Computed values

We ran GGA-PBEsol on Ti2Cd (P63/mmc) and found that its net spin moment is 0.48 μ_B/atom.